Calculated properties

With Meep, on r²SCAN+rVV10, we obtain for B2MnTa2 [P4/mbm] a wire-grid extinction ratio at 248 nm of 34.6 dB and a wire-grid transmittance at 248 nm of 45 %.